Simulation summary

1. Cu2GeTe3(010) [Imm2]/Nb2Se(001) [C2/m] stack: r²SCAN+rVV10 interface separation energy 0.704 J/m^2, minimum interfacial distance 2.80 Å, contact potential difference 0.963 eV
2. Nb5N6(0001) [P6_3/mcm]/Cu(111) [Fm-3m] stack, fit 2: r²SCAN+rVV10 interface separation energy 2.32 J/m^2, minimum interfacial distance 2.56 Å, contact potential difference -1.45 eV